First-principles data

monoclinic HfO2 (P21/c), Ti on Hf's site next to a vacancy of O
functional: DFT-HSE06
total magnetization for charge state q = +2: 0 μ_B
total magnetization for charge state q = +1: 1 μ_B
total magnetization for charge state q = 0: 2 μ_B
total magnetization for charge state q = -1: 1 μ_B
total magnetization for charge state q = -2: 2 μ_B

Ag2SnTeSe2 (Cmc21), Sb on Sn's site, in the growth that favours it most
functional: r²SCAN+rVV10 with HSE06 band edges
formation energy for E_F in the middle of the band gap: 0.61 eV

MgNi2Bi4(023) surface (#63), top layer Bi, then Bi, MgBi, Ni and NiBi
functional: r²SCAN+rVV10
mean in-plane tensile surface stress: 0.5 N/m

Cu3AsS4 (Pmn21), neutral As vacancy, As-rich
functional: DFT-r2SCAN
formation energy before relaxation: 3.01 eV

MgSi0.75Ge0.25P2 (I-42d), random alloy
functional: DFT-HSE06
computed VBM–CBM gap: 2.01 eV

SrCuSeF (#129), H_i defect
functional: r²SCAN with HSE06 band edges
(+1/0) charge transition level above the VBM: 0.84 eV
(+1/0) charge transition level below the CBM: 1.65 eV
(0/-1) charge transition level above the VBM: 1.47 eV
(0/-1) charge transition level below the CBM: 1.02 eV

Se2S(100) surface (#5), top layer Se, then S, from the bulk band edges
functional: DFT-HSE06
E_vac − E_VBM: 5.57 eV

4H-SiC (P63mc), Co on C's site, site 2a at 0 0 0.19
functional: r²SCAN with HSE06 band edges
number of unpaired electrons per defect of charge +2: 1
number of unpaired electrons per defect of charge +1: 0.00
number of unpaired electrons per defect of charge 0: 1
number of unpaired electrons per defect of charge -1: 0.00

1T'-TaTe2 (#12), Vac_Ta⁰ defect, lattice site 2a (0 0 0), μ_Ta at the Ta-rich limit
functional: r²SCAN+rVV10
formation energy before relaxation: 2.82 eV
change in net magnetic moment: 0.0 μ_B

wurtzite GaP (P63mc), (21-30) surface, ending in GaP over GaP, from the bulk band edges
functional: DFT-HSE06
E_vac − E_VBM: 5.57 eV
experiment: GaP (F-43m): ionisation energy 6.05 eV

α-SrSiO3, H_i defect
functional: r²SCAN with HSE06 band edges
(+1/-1) charge transition level above the VBM: 4.26 eV
(+1/-1) charge transition level below the CBM: 2.16 eV

GaSeS (50% S) (#194), configurationally random alloy
functional: DFT-HSE06
computed band gap with SOC: 2.14 eV
computed minimum direct band gap: 2.31 eV
computed E_g bowing factor: -0.02 eV

Fe2AlB2 MAB phase, isolated Cu impurity
functional: DFT-r2SCAN
remark: it replaces Al
ΔH_sol at saturation: 0.73 eV
change in volume on solute incorporation: -1.8 Å³ per solute atom

CaAl2O4 (P21/m), Mg on Al's site, site 2e at 0.35 0.25 0.87
functional: r²SCAN with HSE06 band edges
remark: further charges may be stable
zero-phonon line for electron capture in charge state 0: 5.38 eV
reorganization energy for electron capture by the q = 0 defect: 1.39 eV
mean phonon energy E_ph for capture of an electron by the 0 charge state: 76 meV
Huang–Rhys factor (lower bound) for electron capture in the 0 charge state: 18.2
classical electron capture barrier ΔE_b (initial charge 0): 2.87 eV
peak photon energy emitted if electron capture by the 0 charge state is radiative: 3.99 eV

hexagonal FeGe(0001) surface, top layer a half layer of Ge, then Fe3Ge
functional: DFT-r2SCAN
mean in-plane tensile surface stress: 2.2 N/m

CaZn2F6(10-10) surface (#162), top layer 2 F, then Zn, from the bulk band edges
functional: DFT-HSE06
E_vac − E_VBM: 9.33 eV

Ca0.25Ba0.75F2 (#62), configurationally random alloy
functional: DFT-r2SCAN
volume per atom: 16.7 A^3/atom

Ca5Si2N6 (#12), Vac_Si defect, 4i site at (0.33, 0, 0.43)
functional: r²SCAN with HSE06 band edges
(+2/+1) charge transition level above the VBM: 1.48 eV
(+2/+1) charge transition level below the CBM: 2.24 eV
(-3/-4) charge transition level above the VBM: 1.84 eV
(-3/-4) charge transition level below the CBM: 1.89 eV

Zn(V0.25Al0.75)2O4 (#141), configurationally random alloy
functional: DFT-HSE06
computed VBM–CBM gap: 3.09 eV

orthorhombic PdS2 (Pbca), Cl on S's site, in the growth that favours it most
functional: r²SCAN+rVV10 with HSE06 band edges
formation energy at the VBM for charge state -1: 2.02 eV

YWN3 (#15), Vac_W defect
functional: r²SCAN with HSE06 band edges
remark: further charges may be stable
number of unpaired electrons per defect of charge +3: 1
number of unpaired electrons per defect of charge +2: 0.00
number of unpaired electrons per defect of charge 0: 0.00
number of unpaired electrons per defect of charge -1: 1
number of unpaired electrons per defect of charge -2: 2
number of unpaired electrons per defect of charge -3: 1

NiV2O6 (P-1), neutral Ni vacancy, site 2i at 0.01 0.01 0.67, Ni-rich
functional: r²SCAN+U
E_f: 5.32 eV

YVO4 (#141), native vanadium interstitial, at the chemical potential limit most favorable to the defect
functional: r²SCAN with HSE06 band edges
remark: further charges may be stable
formation energy for E_F in the middle of the band gap: -0.61 eV

NZP-type SrZr4(PO4)6(10-14) surface, top layer O, then ZrO
functional: DFT-r2SCAN
surface energy per unit area: 1.10 J m⁻²

Mg2InPN4 (#31), In_N defect, site multiplicity 4, Wyckoff letter b, coordinates 0.21, 0.82, 0.1
functional: DFT-HSE06
remark: further charges may be stable
(+4/+3) charge transition level above the VBM: 1.15 eV
(+4/+3) charge transition level below the CBM: 2.06 eV
(+3/+2) charge transition level above the VBM: 1.29 eV
(+3/+2) charge transition level below the CBM: 1.92 eV
(+2/+1) charge transition level above the VBM: 2.31 eV
(+2/+1) charge transition level below the CBM: 0.91 eV

SrPTe3 (#14), Se_P defect, at the chemical potential limit most favorable to the defect
functional: r²SCAN+rVV10 with HSE06 band edges
remark: further charges may be stable
formation energy at the VBM for charge state +1: 0.92 eV
formation energy at the VBM for charge state 0: 2.09 eV
formation energy at the VBM for charge state -1: 3.13 eV
formation energy at the VBM for charge state -2: 4.93 eV
formation energy at the VBM for charge state -3: 6.63 eV

Ta4FeP(100) surface (#124), top layer P, then Ta
functional: DFT-r2SCAN
electron work function: 4.42 eV

YSc2InO(001) surface (#123), top layer YIn, then Sc2O
functional: DFT-r2SCAN
electron work function: 2.99 eV

BaYF5(010) surface (#15), top layer 2 F, then Ba, from the bulk band edges
functional: DFT-HSE06
E_vac − E_VBM: 8.38 eV

TbNiGa(100) surface (#62), top layer Tb, then Tb and, on the other side, top layer Ga, then Ni
functional: DFT-r2SCAN
averaged surface energy E_surf: 1.50 J m⁻²
mean tensile surface stress τ (in-plane average): 1.0 N/m

Sc3P2 (#62), Vac_P⁰ defect, 4c site (0.13, 0.25, 0.29), under P-rich conditions
functional: DFT-r2SCAN
formation energy before relaxation: 4.62 eV
change in net magnetic moment: 0.0 μ_B

CuNi2(PO4)2(011) surface (#14), top layer Ni, then a half layer of O and O
functional: r²SCAN+U
computed surface bandgap E_g: 1.57 eV